Calculated properties

C12H14CoN4O6S2 in P21/c / r2SCAN+rVV10 / formation energy per atom -0.3 eV atom⁻¹
tetragonal Al2GeTe in I-42d, no. 122 / r2SCAN+rVV10 / formation energy per atom -0.2 eV atom⁻¹
antiperovskite La3InO in Pm-3m / r2SCAN+rVV10 / interband imaginary permittivity ε″ at 0.5 eV 31 / interband imaginary permittivity ε″ at 0.75 eV 27 / interband imaginary permittivity ε″ at 1 eV 27 / interband imaginary permittivity ε″ at 1.25 eV 24 / interband imaginary permittivity ε″ at 1.5 eV 29 / interband imaginary permittivity ε″ at 2 eV 18
Ti5Fe4Ni in P4/mmm / r2SCAN meta-GGA / interband imaginary permittivity ε″ at 3 eV 24 / interband imaginary permittivity ε″ at 5 eV 12
KFe(SO5)(SO4) in P21/m / r2SCAN+U shifted to the HSE06 gap / refractive index n at 3° from [010] (λ = 589 nm) 1.64 / n (λ = 589 nm, E at 25° to a) 1.67 / n (λ = 589 nm, E at 24° to c) 1.90
SrPdAl5 in P4/mmm / r2SCAN meta-GGA / average Sr Bader charge 1.05 e / average Pd Bader charge -3.54 e / average Al Bader charge 0.50 e
monoclinic HgCrNpO6 in C2/c, no. 15 / r2SCAN+U / Cr-projected spin moment magnitude from a calculation with spin-orbit coupling 1.68 Bohr magnetons / Np-projected spin moment magnitude from a calculation with spin-orbit coupling 0.97 Bohr magnetons / total spin magnetization with SOC 2.94 μB per formula unit
triclinic KAu2PuBr8 in P-1, no. 2 / r2SCAN+rVV10 / distance to the convex hull 105 meV/atom / cohesive energy of the solid 2.99 eV atom⁻¹ / crystallographic density Dx 5.61 g/cm^3 / ΔEf with SOC -0.978 eV atom⁻¹
Sc2RuGe2 in C2/m / r2SCAN meta-GGA / real part of the dielectric function at 633 nm 5.8 / optical dielectric constant (imaginary part, 633 nm) 17
double perovskite Ba2MgWO6 in Fm-3m / r2SCAN meta-GGA / highest NQR transition frequency for O 0.283 MHz
trigonal FrSc(SeO4)2 in P-3, no. 147 / r2SCAN meta-GGA / hole effective mass in the ab plane 12 mₑ / c-axis hole effective mass 5.1 mₑ
monoclinic ordered CuBSe1.5S0.5 in C2, no. 5 / r2SCAN meta-GGA / energy separation between the two highest valence bands 0.27 eV